Calculations on RbGdO2 [No. 166] with r2SCAN+rVV10 yield a D_calc of 6.53 g/cm³, an energy relative to competing phases of -131 meV per atom and an energy of cohesion of 5.63 eV/atom.
Calculations on Cu5AuGe5BO18 [P1] with r2SCAN+U yield a min(E_non-FM) − E_FM of -17 meV per magnetic atom.
With HSE06, we obtain for NaBaHfSbO6 [No. 131] a theoretical lowest direct bandgap of 5.36 eV, a D_calc of 6.95 g/cm³ and an energy relative to competing phases of 22 meV per atom.
Calculations on La7PmBi7IO32 [P1] with PBEsol yield a B_0 of 114 GPa.
With an optimally tuned hybrid (PBE-based, with a spin-orbit correction), we obtain for Zn2TaN3 [Cmc21] an offset of the lowest direct gap above the band gap, calculated with the optimally tuned hybrid of 0.07 eV.
Calculations on the (110) surface of La8Ta7PO32 [P1] with r²SCAN yield a γ_surf of 0.94 J m⁻².
With HSE06, we obtain for HgBe4Te5 [No. 82] a theoretical E_gap of 2.55 eV.
With r2SCAN+rVV10, we obtain for Re3InAs5Te [No. 42] a formation energy from the elements of 0.00 eV/atom.
With evGW0 from r2SCAN, we obtain for Be2SeS [No. 122] a lowest direct quasiparticle bandgap at the evGW₀ level of 4.61 eV.
With r²SCAN, we obtain for the (0001) face of hexagonal Laves phase MgCo2 a γ_surf of 1.77 J m⁻².
With PBEsol, we obtain for the (031) face of Ti5Ge4 [No. 62] a workfunction of 4.20 eV.
Calculations on Ga2Al4O9 [No. 12] with DD-RSH-CAM with spin-orbit coupling yield a theoretical E_gap of 7.46 eV.
Calculations on the (10-11) face of NiRu3 [No. 194] (spin polarization neglected) with r²SCAN yield a workfunction of 4.67 eV.
With r²SCAN, we obtain for LiBaThZnSi2 [No. 156] a B_0 of 58 GPa.
With r²SCAN, we obtain for Mn4Fe3CuAs4 [No. 111] a B_0 of 94 GPa.
Calculations on CaMgAl2Si2N6 [No. 7] with r²SCAN yield a theoretical lowest direct bandgap of 3.65 eV.